Computed values

With rev-vdW-DF2//r2SCAN+rVV10, we obtain for the ligand transfer F* + SiCl(CH3)3 → Cl* + SiF(CH3)3, which hands Cl to a top Al atom (originally bonded to 6 F) on (01-12) surface of α-AlF3 at its hexacoordinate site (A = 1.92 nm² per surface cell) (remark: not checked against measurements; the product has a lower form) an E_rxn, isolated reactants to isolated products of 0.74 eV and a product desorption energy of 1.26 eV.
With HSE06 ΔSCF on r2SCAN+rVV10 geometries, we obtain for an O atom (in OH; bonded to H, and to 3 La of the surface; donating an H bond to O) of reacted H2O2 (split into 2 × OH (on La)) on bare hexagonal La2O3(0001) (coverage 0.83 per nm²) (remark: not checked against measurements; other products may be lower; a little less sure, as it converged slowly) an O 1s core-level shift (CLS) referenced to the O with H and O as bonded neighbors in isolated gas-phase H2O2 of -5.76 eV.
Calculations on Sc on Hf's site next to Sn on Hf's site in monoclinic HfO2 (P21/c) (charge 0, spin 1/2, about C1 symmetry, nucleus: Sc with 7 O at 2.05 to 2.34 Å, part of the defect, 2.19 Å from the atom with the most spin) with HSE06 hybrid DFT (remark: transition-metal guests' couplings missed their lab check) yield a ⁴⁵Sc HFC principal component A_ii (smallest by absolute value) of -11.7 MHz, a ⁴⁵Sc A-tensor principal component of intermediate magnitude of -12.1 MHz, a ⁴⁵Sc A-tensor principal component of largest magnitude of -12.8 MHz and a ⁴⁵Sc hyperfine A_iso (core-polarization term) of 1.34 MHz.
Calculations on the recoil ejection of SiCl(OH) from the surface of rearranged form of amorphous SiO2 with OH, then modified (added HCl: 1.4 per nm²) (kick along the outward normal to the group SiCl(OH) as a whole, which has 2 Si-O bonds to the surface and whose Si lies 2.65 Å below the highest atom, 1.45 nm² cell at 0 K, one trajectory after a recoil of 17.84 eV, the departing fragment being the kicked atoms with any ligands that hung on them, less any that have broken away) with r2SCAN molecular dynamics (remark: may be off, as the trajectory didn't conserve energy well; a learned potential made the glass) yield a greatest force pulling the departing fragment back of 9.31 eV/Å and a rise of the leaving fragment at the point of greatest force pulling it back of 1.00 Å.
Calculations on an O atom (neighbours Ga at 1.82 Å (which has 4 O), Zn at 1.98 Å (4 O), In at 2.15 Å (3 O); 3.28 Å from the defect) at an O vacancy holding one H (charge 0; as H on metal; the missing O was bonded to 1 Ga and 2 Zn; nearest metals Ga at 1.7 Å, Zn at 2.8 Å, Zn at 2.8 Å, In at 3.0 Å and In at 3.6 Å) in low-density a-InGaZnO4 (ρ = 4.75 g/cm³) with r2SCAN meta-GGA (remark: not checked against measurements; a learned potential made the glass; this form is never the stable one in HSE06) yield a ¹⁷O isotropic hyperfine coupling constant of -59.8 MHz, a principal ¹⁷O hyperfine coupling constant of smallest magnitude of -45.0 MHz, an intermediate-magnitude principal component of the oxygen-17 hyperfine interaction of -45.3 MHz and a largest-magnitude principal value of the ¹⁷O hyperfine tensor of -89.1 MHz.
Calculations on an added O atom (bonded to 6 W at 1.96 to 2.68 Å; 3.6 Å into the electrode from the electrode's outer plane) at interstitial O (3.6 Å into the electrode from the electrode's outer plane) in a stack of amorphous SiO2 between W(110) electrodes with 1.8 more O per nm² with LAK ΔSCF on r2SCAN geometries (remark: atoms' shifts narrowly missed their lab check; one small model of the interface; the stack has a lower, rebuilt form; the shift's zero is unsure by a few tenths of an eV; includes this model's interface dipole) yield an O 1s XPS peak shift toward higher binding energy relative to the mean line of defect-free a-SiO2 at 3–5.5 Å from the metal of -0.82 eV.
Calculations on rhodium replacing gallium in 3C-GaP with DD-RSH-CAM yield a Rh–P nearest-neighbour bond length for charge -1 of 2.26 Å, a Rh displacement from the ideal lattice site, charge state -1 of 0.17 Å, a Rh–P nearest-neighbour bond length for charge -2 of 2.27 Å and a Rh displacement from the ideal lattice site, charge state -2 of 0.21 Å.
Calculations on gaseous Mo(HCOO)(acac)2(OH) (acac: acetylacetonate) with ωB97M-V//ωB97X-D3(BJ) yield a lowest-energy spin multiplicity of 3.
With optB88-vdW//rev-vdW-DF2, we obtain for BH2* dissociation to BH* + H* at the (111) surface of platinum (remark: the same calculation in rev-vdW-DF2 missed its lab check; no saddle was found on the path) a top of the proposed energy profile, referenced to the adsorbed reactant of 0.00 eV.
Calculations on Ni(CH3NC(CH3)NCH2)(Me-amd) adsorbed on Ni(111) (Me-amd: N,N'-dimethylacetamidinate) with RPBE//rev-vdW-DF2 (remark: the same calculation in rev-vdW-DF2 missed its lab check) yield an E_f (vs. Ni(s), CH4(g), NH3(g), H2(g)) of 12.71 eV.
With HISS + transition-state theory with a kT/h prefactor, we obtain for an unsaturated bond on a Ga atom bonded to three N atoms, close to the interface of SiO2 on the polar faces of GaN (0.7 Å into the GaN from interface 1, the Ga face, (0001), of GaN against SiO2, total charge 0, reaction: Ga-H → bare Ga + H on a nearby anion) (remark: one path at one site in one model; more than one step, with one saddle converged; not checked against measurements) an order of magnitude, log10(k/s⁻¹), of the forward rate with zero-point vibrational energy correction at 125 °C of -20.8, an order of magnitude, log10(k/s⁻¹), of the forward rate with zero-point vibrational energy correction at 400 °C of -6.8, a base-10 logarithm of the reverse rate constant (s⁻¹) including zero-point energy at 125 °C of 6.3 and a base-10 logarithm of the reverse rate constant (s⁻¹) including zero-point energy at 400 °C of 9.2.
With HSE06 hybrid DFT, we obtain for an O vacancy with added 2 H near the interface of La-doped HfO2/SiO2 on Si(001) (first SiO2/HfO2 interface (no. 2), 0.2 Å into the amorphous HfO2) (remark: one site in one model; includes a wider rearrangement of the stack; a lower structure may be missing; not checked against measurements) a binding energy (positive if bound) relative to 2 separate atoms of interstitial H 4.2 Å into the amorphous HfO2 (Fermi level at mid-gap of Si) of -0.27 eV and a binding energy (positive if bound) relative to 2 separate atoms of interstitial H 4.2 Å into the amorphous HfO2 (Fermi level at the CBM of Si) of -1.08 eV.
Calculations on the band of the symmetric C-H stretch of CH3 bonded to C (one mode per cell) at the reacting site after the step Si-H* + Ru(EtCp)(dmpd) → Si-Ru(EtCp)* + Hdmpd (dmpd = 2,4-dimethylpentadienyl) on H-saturated Si(100)-2×1 (two H per dimer, one on each Si) (A_cell = 1.2 nm²) with r2SCAN+rVV10 (remark: the product may have lower forms) yield a harmonic frequency of 3013 cm-1, an anharmonicity-corrected wavenumber (Morse model) of 2885 cm-1 and a harmonic band position after H → D exchange of 2166 cm-1.
Calculations on sulfur replacing arsenic next to tin replacing gallium in zinc blende GaAs (charge 0, atom: S with 3 Ga at 2.36 to 2.37 Å, part of the defect) with r2SCAN meta-GGA yield a net Bader charge on S in the ground state of -0.91 e.
Calculations on O-doped cubic BN (F-43m) with 3.12% of the N sites substituted (2.7×10²¹ cm⁻³) (periodic dopants in charge state q = 0, undoped lattice parameters from r2SCAN, w/o SOC) with r2SCAN meta-GGA (remark: not checked against measurements) yield a Fermi level relative to the conduction band minimum in the rigid-band model of the undoped host with the same number of electrons of 0.741 eV and a D(E_F) for rigid bands of the pure host at matched electron density of 5.8e+21 per eV per cm³.
Calculations on the reaction Si-H + NH3 → Si-NH2 + H2 of one molecule with one Si-H bond in Si-rich hydrogenated amorphous silicon nitride (a-SiN:H, 13 at.% H, Si52N56H16 supercell) (cleavage of one 1.48 Å bond chosen for a low-lying transition state, between an attacked Si bonded to 1 H and 3 N and a leaving H bonded to 1 Si) with r2SCAN on r2SCAN+rVV10 geometries (remark: not checked against measurements; the glass is a bond-switching model; other bonds change too) yield an initial-state energy (molecule next to the bond) referenced to the free gas and the bare glass of -0.33 eV.
With r2SCAN+rVV10, we obtain for the reaction C-C + HBr → C-Br + H-C of one molecule with one C-C bond in amorphous hydrogenated carbon (a-C:H) containing 36 at.% hydrogen (C96H54 model) (arithmetic mean across 2 typical bonds) (remark: barely checked against measurements; the glass is a bond-switching model; probably about 0.2 eV too low, to judge by coupled cluster on molecules; many such bonds gave no path; at some sites the product is barely a minimum) a saddle-point energy (isolated molecule + pristine glass taken as zero) of 3.28 eV and an E_act with respect to the molecule's most favorable state next to the bond of 2.21 eV.
Calculations on chromium replacing silicon in zinc blende SiGe (an ordered alloy, charge -1, spin 3/2, about C3v symmetry, nucleus: Ge with 3 Si at 2.36 to 2.37 Å and 1 Cr at 2.45 Å, 2.45 Å from the atom with the most spin) with HSE06 hybrid DFT (remark: may be spin-contaminated) yield a net spin within the atom's Voronoi cell of -0.006 electrons, a spin-up minus spin-down s occupation in the atom's PAW sphere of -0.013 electrons, a p-orbital spin population in the atom's PAW sphere of -0.028 electrons and an atomic d spin population ρ_d (PAW sphere) of 0.006 electrons.
With rev-vdW-DF2, we obtain for the reaction HI* → H* + I* on Mo(110) precovered with 1.7 PhEt per nm² (1.75 nm² cell, PhEt: ethylbenzene) (remark: this method missed its lab check on clean surfaces' barriers; the search may have missed a lower arrangement of the layer; any barrier to entering the layer is left out; the saddle is mainly another motion than the bond's breaking) a transition-state energy referenced to the vapour-phase reactant of -0.83 eV.
Calculations on dmap release from surface-bound AlH2(dmap) on Al-terminated Ni2Al3(10-11), with both fragments remaining adsorbed (dmap: 1-dimethylamino-2-propoxide) with optB88-vdW//rev-vdW-DF2 (remark: this method puts whole depositions too far uphill) yield an energy change of the surface reaction, each species adsorbed on its own of 0.11 eV.
Calculations on rhodium replacing magnesium in rock salt MgO (charge 0, spin 1/2, about D4h symmetry, nucleus: Mg with 6 O at 2.09 to 2.10 Å, 4.22 Å from the atom with the most spin, mean of 4 alike) with DD-PBE0 on HSE06 geometries yield a C_Q(²⁵Mg) of 1.08 MHz and a net spin within the atom's Voronoi cell of 0.001 electrons.
With rev-vdW-DF2//r2SCAN+rVV10, we obtain for the reaction Mn(CF3COO)* + Cl* → Mn vacancy + MnCl(CF3COO)(g) at a top Mn atom (originally bonded to 5 Cl) on MnCl2(10-14) surface (A = 1.58 nm² per surface cell) (remark: not checked against measurements) a desorption energy (E_des) of the etch product of 2.37 eV.
Calculations on one impact of a neutral 35 eV Ar atom on reconstructed, unterminated β-Si3N4(0001) slab (impinging along the normal, 0.1 Å off the middle of the widest gap between top atoms, lateral distances 0.24 Å to N sitting 1.7 Å below the top and 1.54 Å to Si sitting 1.9 Å below the top, 0 K slab, depths referenced to the host's top atom (positive below, negative above)) with r2SCAN molecular dynamics (remark: one trajectory, not a mean) yield a distance of the incident particle from the nearest target atom 1 fs into the simulation of 3.39 Å, a distance of the incident particle from the nearest target atom 6 fs into the simulation of 2.74 Å, a distance of the incident particle from the nearest target atom 11.1 fs into the simulation of 2.12 Å, a distance of the incident particle from the nearest target atom 16.6 fs into the simulation of 1.65 Å, a distance of the incident particle from the nearest target atom 17.9 fs into the simulation of 1.62 Å and a distance of the incident particle from the nearest target atom 25.7 fs into the simulation of 1.82 Å.
With ωB97X-D3(BJ), we obtain for the TS for gas-phase activation of N2H4 by RuCl2(CO)2 via oxidative addition to form Ru(NH2)2Cl2(CO)2 (elementary reaction 2 of 2 in the spin-singlet route) (remark: spin-contaminated) an absolute frequency of the imaginary mode of 730 cm-1, a sum of Hirshfeld atomic charges Σq over the fragment from reactant 1 of -0.16 e and an absolute value of the total spin population summed over the first reactant's atoms of 0.49.
With ωB97M-V/SMD//B3LYP-D4 with no outer waters, we obtain for aqueous [Sb(C3H2O4)(OH)4]⁻ (octahedral, singlet, ligand bound by 2 carboxyl O; ligand, in any protonation state: malonate) a HOMO energy of -10.264 eV, a lowest unoccupied molecular orbital (LUMO) energy (state may be diffuse) of 0.279 eV, a gas-to-solution transfer energy (continuum solvent model) of -280.9 kJ/mol and a dipole moment relative to the centre of mass of 7.51 D.
Calculations on an In atom (bonded to 6 O at 2.08 to 2.36 Å) (the lower in coupling of 2 such) in a-InGaO (In:Ga = 2:1) (quenched structure 4, no defects) with LAK on r2SCAN geometries (remark: such values missed their lab check, which had only other elements; a learned potential made the glass) yield a ¹¹⁵In NMR quadrupolar coupling parameter C_Q of -163 MHz.
With HSE06-D3(BJ)//r2SCAN+rVV10, we obtain for the reaction WF5* → WF4* + F* (further dissociation; following WF6 → WF5* + F*; the grafted W is bonded to one O of the surface) on bare wurtzite ZnO(10-10) (1.34 nm² cell) (remark: not checked against measurements; the initial surface has a lower form) a reaction energy, E(products) − E(reactants) of 0.10 eV and a reaction energy to the product, at the best site found of -1.37 eV.
Calculations on the wet-etch step in which aqueous F⁻ breaks the Si-O bond of the SiO2 cluster model SiF3-OSiH3 (etchant 1 mol dm⁻³, 1 additional explicit solvent water, associative mechanism) with PBE0-D3(BJ)/SMD//B3LYP-D4 (remark: this method missed its lab check; with so few waters the separated reactants lie too high, so the etchant seems too reactive) yield a relative Gibbs energy of TS4 (Si-O bond breaking, 25 °C, separated reactants set to zero) of -22.9 kJ/mol and a relative free energy of the product complex (PC) at 25 °C, with the sum of the isolated reactants set to zero of -59.9 kJ/mol.
With r2SCAN-D4/SMD//B3LYP-D4, we obtain for the oxidation of the Si-Si bond in the silicon cluster model Si(SiH3)(OH)2-SiH3 by H2O2 in aqueous solution (no further explicit waters, etchant at 1 mol/L, one-step oxidation) (remark: this method missed its lab check) a Δ‡G at 25 °C (greatest increase from the reactants or any preceding local minimum) of 69.9 kJ/mol and a lg(k/s⁻¹) per bond from Eyring theory at 25 °C and c(etchant) = 1 mol/L of 0.5.
With r2SCAN ΔSCF, we obtain for an O atom (neighbours Zn at 2.12 Å (which has 5 O), In at 2.13 Å (6 O), In at 2.14 Å (6 O), In at 2.26 Å (4 O); 3.0 Å from the defect) at an O vacancy holding one H (charge -1; as H on metal; the missing O was bonded to 4 In; nearest metals In at 2.0 Å, In at 2.4 Å, Zn at 2.6 Å, In at 2.8 Å and In at 2.8 Å) in amorphous In-Ga-Zn oxide (In:Ga:Zn = 10:1:1) (remark: not checked against measurements; a learned potential made the glass; it may ionize in a larger cell; metals trap two of the electrons, and in HSE06 such forms are almost never as stable as charge +1; includes a lasting rearrangement of the glass; without the cell's charged background, about 0.2 eV higher per unit of positive charge) an oxygen 1s core-level binding energy minus its mean value in the film without defects of 0.13 eV.
With r2SCAN+rVV10//rev-vdW-DF2, we obtain for HCl adsorbed on the Si-terminated TaSi2(10-12) surface pre-covered by 9.2 Cl nm⁻² (lateral cell area: 1.53 nm²) (remark: the same calculation in rev-vdW-DF2 missed its lab check on clean surfaces; the surface itself rearranges; the layer has a lower arrangement that the search missed; may include a further rebuilding of the surface; the layer is metastable) an E_ads (negative if bound) of -0.22 eV and a weakening of adsorption relative to the clean surface (positive if weaker) of 0.02 eV.
With PBE0-D3(BJ) on r2SCAN+rVV10 geometries, we obtain for the reaction Si-C + HCl → Si-Cl + H-C of one molecule with one Si-C bond in amorphous hydrogenated silicon carbide (a-SiC:H) containing 42 at.% hydrogen (Si40C44H60 model) (single typical site, bond length 1.95 Å, target Si coordination: 1 H and 3 C, leaving C coordination: 4 Si, angles to the bond at C: 108°, 109°, 110°) (remark: the glass is a bond-switching model) a calculated Γ-point band gap of the cell before the molecule is introduced of 4.47 eV, a calculated Γ-point electronic gap of the cell in the initial state (molecule in place, not yet reacted) of 4.45 eV and a calculated HOMO–LUMO gap of the product cell at Γ of 4.47 eV.